Computed values

Formula	Space group	System	Functional	Remark	Result
clean MgO(100) surface	-	ordered monolayer of the sulfonic acid C8H18O3S (R-SO3H → RSO3* + H*, R = octyl, H* on a surface anion)	r2SCAN+rVV10 on rev-vdW-DF2 geometries	not checked against measurements; a small difference, which magnifies errors	incremental reaction energy per added molecule (3.25 → 3.79 nm⁻², negative if exothermic) -0.8 eV; incremental reaction energy per added molecule (3.79 → 4.55 nm⁻², negative if exothermic) -4.1 eV
Au adatom on bare InAs(110)	-	-	transition-state theory on HSE06//r2SCAN+rVV10 with r2SCAN+rVV10's prefactor	the same calculation in r2SCAN+rVV10 missed its lab check on barriers; the adatom is metastable, as it's lower once it enters or rearranges the surface; the saddle lies beneath the surface; the program warned about an electronic state; the prefactor is assumed, and may be tenfold off	single-path hopping rate in the second most favourable direction at 25 °C 1.7e-06 s⁻¹; single-path hopping rate in the second most favourable direction at 100 °C 0.0064 s⁻¹; single-path hopping rate in the second most favourable direction at 250 °C 79 s⁻¹; single-path hopping rate in the second most favourable direction at 400 °C 15000 s⁻¹
AlH(CH₃)₂* → AlH(CH₃)* + CH₃* on θ-CuAl₂(001) (Al-terminated) with 2.2 dmap/nm² preadsorbed	-	1.83 nm² cell, dmap: 1-dimethylamino-2-propoxide	optB88-vdW//rev-vdW-DF2	the same calculation in rev-vdW-DF2 missed its lab check on clean surfaces' barriers; the surface itself rearranges; the layer rearranges into a higher form than its reference, and a lower one may exist	E_a of the reverse step, with the products adsorbed apart as the reference 1.07 eV; transition-state level on the energy profile, with the gas-phase reactant as zero -0.61 eV
reaction Ti(CH3)2Cp2(g) + 2 SiH3N(CH3)2(g) → TiSi2(s) + 2 CpH(g) + 2 CH3NCH2(g) + 1/2 C2H4(g) + 3 H2(g) + CH4(g)	-	-	optB88-vdW//rev-vdW-DF2	this method missed its lab check, putting depositions too far uphill	ΔE_rxn (electronic) 3.08 eV; ΔG at 200 °C with each gas at 1 bar -0.80 eV; ΔG at 300 °C with each gas at 1 bar -1.52 eV; ΔG at 400 °C with each gas at 1 bar -2.23 eV
GaN(101̄0) surface with one NH₂ on every surface Ga atom and one H on every surface N atom	-	etch step *NH + HF(g) → F (held as an anion, near the surface but with no covalent bond to it) + *NH-H (HF splitting its H-F bond), 0.99 nm² surface cell	r2SCAN+rVV10	other bonds change too	ΔZPE of reaction, from isolated reactants to product 0.09 eV
a-InGaZnO (In:Ga:Zn = 1:1:4)	-	O atom (bonded to 2 In and 2 Zn; 2.88 Å from the defect) at an O vacancy holding one H (charge -1; as H on metal; the missing O was bonded to 1 Ga and 2 Zn; nearest metals Ga at 1.6 Å, Zn at 1.7 Å, Zn at 2.3 Å, Zn at 3.1 Å and Zn at 3.2 Å)	DFT-r2SCAN	such values missed their lab check; a learned potential made the glass; metals trap two of the electrons, and in HSE06 such forms are almost never as stable as charge +1	¹⁷O NMR quadrupolar coupling parameter C_Q 1.32 MHz; η (EFG) 0.71
(2×1)-reconstructed Si(100) carrying one Cl on every dimer atom	-	etch step (*Si)2CCl2 + Cl(g) → (*Si)CCl3 + *Si• (Cl• breaking the C-Si back bond, from the C side; once the site has reacted with 1 Cl2; C in place of the reacting Si atom), 1.18 nm² surface cell	r2SCAN+rVV10	includes the strain of a crowded layer; other bonds change too; without the halogen atom's spin-orbit coupling	ΔZPE of reaction (separated reactants → product) 0.04 eV
layered hexagonal (held flat) AlN with Mg on 16.7% of the cation sites and Hf on 16.7% of the cation sites	-	clamped to the wurtzite phase's (0001) plane at +2% biaxial strain, one quasi-random Al32Mg8Hf8N48 cell	HSE06 on r2SCAN+rVV10 geometries	not checked against measurements	relative energy with respect to the wurtzite film 139.1 meV per formula unit
gas-phase reaction HfCl4 + NH3 → HfCl3(NH2) + HCl	-	-	PBE0-D3(BJ)	not checked against measurements	ΔS of reaction at T = 298 K and p = 1 bar 22 J/(mol K)
zinc-blende InP	F-43m	interstitial Pt, neutral, 1e20 defects/cm³, 300 K, relaxation-time approximation	r2SCAN + T-matrix and Boltzmann transport	this method missed its lab check; rough, as an atom is too loosely held to be harmonic	frequency below which phonons carry 50% of the heat 1.7 THz; Λ_ph at 50% cumulative κ_ph 80 nm
alpha-BeO	-	oxygen vacancy defect, total magnetization (μB): 0 for q = -2, 1 for q = -3	HSE06 + one-dimensional multiphonon theory	a lower electronic state was found; one charge is never the lowest (negative U); one vibration describes it poorly; the repulsion is overstated; such values missed their lab check badly, and real capture can be far faster	direct NMP electron capture cross section, 300 K, charge state -2 5.4e-23 cm²; direct NMP electron capture cross section, 450 K, charge state -2 7.4e-22 cm²; electron capture coefficient C_n at 300 K by direct multiphonon capture, initial charge state -2 8.4e-16 cm³/s; thermal activation energy of σ_n near 300 K, electron capture at q = -2 0.17 eV
amorphous In-Ga oxide (In:Ga = 1:1)	-	O atom (bonded to 3 Ga; 3.86 Å from the defect) at an O vacancy holding one H (charge -1; as H on metal; the missing O was bonded to 3 In and 1 Ga; nearest metals Ga at 1.5 Å, In at 2.4 Å, In at 2.4 Å, In at 2.5 Å and Ga at 3.6 Å)	LAK on r2SCAN geometries	such values missed their lab check; a learned potential made the glass; it may ionize in a larger cell; metals trap two of the electrons, and in HSE06 such forms are almost never as stable as charge +1	¹⁷O NMR quadrupolar coupling parameter C_Q 5.38 MHz